Computed values

Ru-Al compound Ru2Al3 (space group I4/mmm), Os2Al3-type phase, stretched in the [100] direction under uniaxial stress conditions by RPBE (remark: not checked against measurements) => ε_eng at peak tensile stress 11.9 %
Ni-Al compound NiAl (space group Pm-3m), under [110] uniaxial tensile stress by PBEsol (remark: not checked against measurements; in r2SCAN an instability sets in before the peak) => ε_eng at peak tensile stress 20 %
RuSi (ruthenium silicide) (space group Pm-3m), under [100] uniaxial tensile stress by RPBE (remark: not checked against measurements; in r2SCAN an instability sets in before the peak) => ε_eng at peak tensile stress 10 %
GaP (space group F-43m), in tension along [111], other stresses relaxed by RPBE (remark: not checked against measurements) => ε_eng at peak tensile stress 14.2 %
InP (indium phosphide) (space group F-43m), under [211] uniaxial tensile stress by PBEsol (remark: not checked against measurements) => ε_eng at peak tensile stress 20 %
Ir (space group Fm-3m), under [100] uniaxial tensile stress by RPBE (remark: not checked against measurements; in r2SCAN an instability sets in before the peak) => ε_eng at peak tensile stress 22.5 %
SrTiO3 (space group Pm-3m), cubic perovskite structure, in tension along [111], other stresses relaxed by RPBE (remark: not checked against measurements; in r2SCAN the structure is unstable, or nearly so, even before it's strained; another distortion may set in much earlier; earlier instabilities weren't tested) => ε_eng at peak tensile stress 45 %
C (space group Fd-3m), under [100] uniaxial tensile stress by RPBE (remark: not checked against measurements) => ε_eng at peak tensile stress 37.5 %
Al (space group Fm-3m), under [111] uniaxial tensile stress by RPBE (remark: not checked against measurements; in r2SCAN an instability sets in before the peak) => ε_eng at peak tensile stress 30 %
Ag (space group Fm-3m), under [110] uniaxial tensile stress by r2SCAN (remark: not checked against measurements) => ε_eng at peak tensile stress 7.5 %
Al2O3 (aluminum oxide) (space group R-3c), α-Al2O3 structure type, tensile axis ∥ [10-11], other σij = 0 by PBEsol (remark: not checked against measurements) => ε_eng at peak tensile stress 15 %
Ge (space group Fd-3m), under [100] uniaxial tensile stress by PBEsol (remark: not checked against measurements) => ε_eng at peak tensile stress 23.7 %
AlAs (aluminum arsenide) (space group F-43m), under [111] uniaxial tensile stress by r2SCAN (remark: not checked against measurements) => ε_eng at peak tensile stress 17.5 %
InAs (indium arsenide) (space group F-43m), under [100] uniaxial tensile stress by PBEsol (remark: not checked against measurements) => ε_eng at peak tensile stress 30 %
TaN (tantalum nitride) (space group P-6m2), WC-type phase, stretched in the [10-10] direction under uniaxial stress conditions by r2SCAN (remark: not checked against measurements) => ε_eng at peak tensile stress 20 %
W (space group Im-3m), under [211] uniaxial tensile stress by RPBE (remark: not checked against measurements) => ε_eng at peak tensile stress 15 %